Computed values

Compound  Case  Functional  Remark  0 K thermochemical limit for the reaction [eV]
gas-phase dissociative electron attachment e⁻ + AlCl2(dmae) → AlCl(dmae)⁻ + Cl  dmae: 2-dimethylaminoethoxo  B2GP-PLYP-D3(BJ)//ωB97X-D3(BJ)  not checked against measurements  4.44
gas-phase ion-pair formation e⁻ + AlH2(NEtMe) → AlH2⁻ + NEtMe⁺ (rearranged) + e⁻  -  ωB97M-V//ωB97X-D3(BJ)  not checked against measurements  8.16
the gas-phase dissociative electron attachment e⁻ + In(C5Me5)Me2 → In(C5Me5)Me⁻ (rearranged) + CH3  -  PBE0-D3(BJ)//ωB97X-D3(BJ)  not checked against measurements; a structure keeps a stray imaginary mode  0.78
the gas-phase dissociative ionization e⁻ + Mo(EtCp)(NO) → Mo(EtCp) + NO⁺ + 2 e⁻  -  B2GP-PLYP-D3(BJ)//ωB97X-D3(BJ)  not checked against measurements; a ground state's spin is unsure; spin-contaminated  12.71
gas-phase ion-pair formation e⁻ + TaCl4(OiPr) → TaCl3(OiPr)⁺ + Cl⁻ + e⁻  -  r2SCAN-D4//ωB97X-D3(BJ)  not checked against measurements  6.60
the gas-phase ion-pair formation e⁻ + Mn(O2CH) → Mn⁺ + O2CH⁻ + e⁻  -  B2GP-PLYP-D3(BJ)//ωB97X-D3(BJ)  not checked against measurements  7.62
gas-phase dissociative electron attachment e⁻ + Mo(NtBu)(NH2) → Mo(NH2) + NtBu⁻  -  B2GP-PLYP-D3(BJ)//ωB97X-D3(BJ)  not checked against measurements; a structure keeps a stray imaginary mode  4.77
dissociative ionization of gaseous ZnCl(OCH2CF3) by electron impact to give ZnCl, rearranged OCH2CF3⁺ and 2 outgoing electrons  -  r2SCAN-D4//ωB97X-D3(BJ)  not checked against measurements  11.50